tetragonal AuInPd2 [I4/mmm] / r2SCAN / V/N 16.6 Å3/atom